We ran vdW-DF3-opt2 on KAgCdSeS (P-1) (remark: doubtful: it includes the strain energy of another functional's geometry) and found that its energy of mixing from KAgCdSe2 and KAgCdS2 in the P2/c structure is -0.338 meV/atom.